First-principles data

| compound | functional | remark | work of separation [J/m²] |
|---|---|---|---|
| LaS (100) [Fm$\bar{3}$m]/LaYO$_{3}$ (100) [Pnma] | r²SCAN+rVV10 | this method failed a lab check: work of separation | 0.98 |